Task: estimate the GGA-PBEsol result for the neutral Sn_Y defect in YPd2Sn (P63/mmc) (32-atom cell, chemical potentials of the pure elements).
Answer: defect formation enthalpy ΔHf 1.71 eV

Q: What does r²SCAN give for the (0001) surface of Pd2Sn3 (P63/mmc) (thickness t = 19.5 Å)?
A: The computed bandgap energy is 0.00 eV.

Task: estimate the HSE result for MgRh2Al (P4/mmm).
Answer: DOS within ~0.2 eV of EF 0.245 states/eV per atom and average electron speed at the Fermi level 8.821 10⁵ m/s

Task: estimate the GGA-PBEsol result for the (111) surface of MoZn3 (Pm-3m) (thickness t = 8.8 Å).
Answer: workfunction 4.54 eV

Task: estimate the PET-OMat-S+D3(BJ) (machine-learned potential) result for Sn substituting for P in Ga4NP2As (P-4m2) (1 in 8).
Answer: substitution energy E_sub 2.24 eV

Task: estimate the PET-OMat-S (machine-learned potential) result for ordered Cs0.5Rb0.5CaBi (P4mm).
Answer: VRH shear modulus G 7.86 GPa, Hill-averaged Young's modulus 20.09 GPa, C11 30.82 GPa, C12 5.44 GPa, C13 10.20 GPa and C33 22.64 GPa

Q: What does MGGAC give for A15 Mo3Sn (Pm-3n)?
A: The DOS within ~0.4 eV of EF is 0.549 states/eV per atom.

Task: estimate the r²SCAN result for the Fe_Mn defect in CsCl-type NiMn (on 1 of 16 sublattice sites).
Answer: DOS within ~0.4 eV of EF 0.573 states/eV per atom, spin polarization near the Fermi level -46.59 %, total spin magnetic moment of the cell 75.56 μB and maximum local spin moment 3.874 μB

Q: What does r²SCAN give for the neutral V_H defect (site 3 of 5) in InNH5OF4 (P-1) (24-atom simulation cell)?
A: The total spin magnetic moment of the cell is 1 μB.

Q: What does r²SCAN give for NaAg2AsO4 (I-42m)?
A: The mean atomic volume is 15.0 A^3/atom.

Task: estimate the GGA-PBEsol result for LaIn3Bi2 (C2/c).
Answer: DOS within ~0.4 eV of EF 0.575 states/eV per atom

Task: estimate the optPBE-vdW result for the neutral V_N defect (next to 1 Nb, 1 Ta and 4 Zr) in ordered ZrTa0.25Nb0.75N2 (Amm2) (32-atom cell, chemical potentials of the pure elements) (remark: doubtful: it includes the strain energy of another functional's geometry).
Answer: defect formation enthalpy ΔHf 3.18 eV

Q: What does GGA-PBEsol give for FeCoNi3 (Cm)?
A: The DOS within ~0.4 eV of EF is 1.065 states/eV per atom, the spin polarization near the Fermi level is -58.47 %, the VRH shear modulus G is 108.8 GPa, the Hill-averaged Young's modulus is 281.2 GPa, the ω_max(Γ) of the simulation cell is 275.9 cm⁻¹ and the maximum local spin moment is 2.658 μB.

Task: estimate the HSE result for the (100) surface of BaNiRuGe2 (I-4m2) (thickness t = 6.1 Å) (remark: doubtful).
Answer: workfunction 3.30 eV

Q: What does MACE-MPA-0 (machine-learned potential) give for the Hg_Cu defect in CaLaCuTe3 (Cmcm) (on 1 of 6 sublattice sites)?
A: The substitution energy E_sub is 0.86 eV.

Task: estimate the LDA result for Ni5Cu3In4 (P2/m).
Answer: DOS within ~0.4 eV of EF 0.525 states/eV per atom